Calculated properties

| formula | system | theory | remark | AIM charge q(O) of that atom [e] |
|---|---|---|---|---|
| O interstitial in amorphous In-Zn-O (In:Zn = 1:1) | charge -1, with O bonded to Zn at 2.03 Å, In at 2.23 Å, Zn at 2.31 Å, In at 2.41 Å | r2SCAN | a learned potential made the glass | -0.95 |
| oxygen interstitial defect in amorphous In-Ga-Zn oxide of metal composition In:Ga:Zn = 2:1:2 | charge -1, with O bonded to Ga at 1.90 Å, Zn at 1.93 Å, In at 2.14 Å | r2SCAN | a learned potential made the glass | -1.14 |